{"compound": "Zr2CoSi2", "space_group": "C2/m", "system": "-2% uniaxial strain along [100]", "method": "DFT-PBEsol", "min. optical phonon freq. at Γ (imag. as negative) [cm^-1]": 111.6}
{"compound": "TeBr3", "space_group": "Cm", "system": "at 0.5 GPa", "method": "HSE06+D3", "min. optical phonon freq. at Γ (imag. as negative) [cm^-1]": 26.73}
{"compound": "Ga4Te3Se", "space_group": "P3m1", "system": "+1.5% shear deformation between [0001] and [11-20]", "method": "rVV10", "min. optical phonon freq. at Γ (imag. as negative) [cm^-1]": 16.49}
{"compound": "Pt2Pb3Se2Te3", "space_group": "R3m", "method": "DFT-PBEsol", "min. optical phonon freq. at Γ (imag. as negative) [cm^-1]": 31.28}
{"compound": "TiSiO4", "space_group": "Cmmm", "system": "+3% shear strain between [010] and [001]", "method": "DFT-r2SCAN", "min. optical phonon freq. at Γ (imag. as negative) [cm^-1]": 152.9, "directionally averaged lattice thermal conductivity κ_L at 300 K [W m⁻¹ K⁻¹]": 27.52, "isotopically pure lattice thermal conductivity κ_pure at 300 K, averaged over x, y and z [W m⁻¹ K⁻¹]": 27.75}
{"compound": "La2CuGaSb", "space_group": "P4/mmm", "method": "DFT-PBEsol", "min. optical phonon freq. at Γ (imag. as negative) [cm^-1]": 20.23}
{"compound": "Mg2AsP7", "space_group": "P1", "system": "+1% isotropic strain within the (001) plane", "method": "PET-MAD-S 1.6 (machine-learned potential)", "min. optical phonon freq. at Γ (imag. as negative) [cm^-1]": 101.9}
{"compound": "La2Cu2Sn", "space_group": "Cmmm", "method": "DFT-r2SCAN", "min. optical phonon freq. at Γ (imag. as negative) [cm^-1]": 66.01}